HISS gives In_i point defect near the interface of a-HfO2 on a-InGaZn4O7 (6.0 Å into the amorphous HfO2 from interface 1, bonded to 6 O at charge +3, bonded to 1 Hf + 3 O at charge +1) (remark: one site in one model; one charge is only metastable; the same calculation in HSE06 missed its lab check) a thermodynamic charge-state transition energy (+3/+1) measured from the valence band top of amorphous InGaZn4O7 of 4.33 eV.
TASK predicts that near-interface C_O plus H in an a-Al2O3/a-InGaZn4O7 stack (a-InGaZn4O7 side of interface 1, d = 6.6 Å) (remark: one site in one model; the glass itself may hold the carrier; the passivant doesn't stay bonded at the defect; includes a wider rearrangement of the stack; the same calculation in HSE06 missed its lab check) has a thermodynamic charge-state transition energy (+3/-1) measured from the valence band top of amorphous InGaZn4O7 of 1.36 eV.